First-principles data

Formula & Symmetry & Theory & Enthalpy of formation [eV atom⁻¹] \\
\hline
NbNiP₈ & P3̄1c, trigonal & r2SCAN & -0.35 \\
Co₄Ni₃Pd & C2/m, monoclinic & r2SCAN & 0.04 \\
C₆H₈CdI₂N₄ & C2/c, monoclinic & r²SCAN+rVV10 & -0.11 \\
Ca₂Ir₃PtSi₄ & P4̄m2, tetragonal & r2SCAN & -0.96 \\
CuSbO₃F & P1̄, triclinic & r²SCAN+U & -1.44 \\
Ba₄AsTe₂Cl & P2/m, monoclinic & r²SCAN+rVV10 & -2.04 \\
Sr₄Rh & Cmce, orthorhombic & r²SCAN+rVV10 & -0.14 \\
CrPd₂Pt & P4/mmm, tetragonal & r2SCAN & -0.23 \\
TlCeF₅ & Immm, orthorhombic & r2SCAN & -3.35 \\
Cu₂MnBr₈ & P1̄, triclinic & r²SCAN+U+rVV10 & -0.51 \\
Mg₆Ga₅N & R3̄c, rhombohedral & r2SCAN & -0.26 \\
Tl5SbSe4Cl2 & Amm2 & r²SCAN+rVV10 & -0.60 \\
La₂Pd₄ZnP₃ & P4̄m2, tetragonal & r2SCAN & -1.02 \\
PdS₂Cl₆ & P1̄, triclinic & r²SCAN+rVV10 & -0.46 \\
CaAuBi₂ & P4/nmm, tetragonal & r²SCAN+rVV10 & -0.50 \\
YAcGeO5 & C2/c & r2SCAN & -3.11 \\